Simulation summary

crystal & system & functional & remark & result \\
\hline
an isolated pair of neutral Al and Bi atoms & lowest electronic state found, relative to the separate atoms & scalar-relativistic CCSD(T) & not checked against measurements; lacks spin-orbit coupling, which matters here & pair interaction energy at an interatomic distance of 1.6 Å 11.67 eV; pair interaction energy at an interatomic distance of 1.8 Å 4.367 eV; pair interaction energy at an interatomic distance of 2 Å 0.920 eV; pair interaction energy at an interatomic distance of 2.2 Å -0.503 eV; pair interaction energy at an interatomic distance of 2.4 Å -1.267 eV \\
isolated system of one neutral helium atom and one neutral zinc atom & lowest electronic state found, relative to the separate atoms & scalar-relativistic MP2 & not checked against measurements & pair interaction energy at an interatomic distance of 2 Å 0.674 eV; pair interaction energy at an interatomic distance of 2.2 Å 0.399 eV; pair interaction energy at an interatomic distance of 2.4 Å 0.230 eV; pair interaction energy at an interatomic distance of 2.6 Å 0.128 eV; pair interaction energy at an interatomic distance of 2.8 Å 0.069 eV; pair interaction energy at an interatomic distance of 3 Å 0.035 eV \\
an isolated pair of neutral F and Ru atoms & lowest electronic state found, relative to the separate atoms & scalar-relativistic ωB97M-V & not checked against measurements & pair interaction energy at an interatomic distance of 0.2 Å 7509.6 eV; pair interaction energy at an interatomic distance of 0.25 Å 4666.1 eV; pair interaction energy at an interatomic distance of 0.3 Å 3035.3 eV; pair interaction energy at an interatomic distance of 0.35 Å 2066.7 eV; pair interaction energy at an interatomic distance of 0.4 Å 1466.2 eV; pair interaction energy at an interatomic distance of 0.45 Å 1071.5 eV \\
isolated system of one neutral chromium atom and one neutral selenium atom & lowest electronic state found, relative to the separate atoms & scalar-relativistic r2SCAN & not checked against measurements & pair interaction energy at an interatomic distance of 0.25 Å 8641.1 eV; pair interaction energy at an interatomic distance of 0.3 Å 5639.2 eV; pair interaction energy at an interatomic distance of 0.35 Å 3899.9 eV; pair interaction energy at an interatomic distance of 0.4 Å 2661.0 eV; pair interaction energy at an interatomic distance of 0.45 Å 1851.1 eV; pair interaction energy at an interatomic distance of 0.5 Å 1328.4 eV \\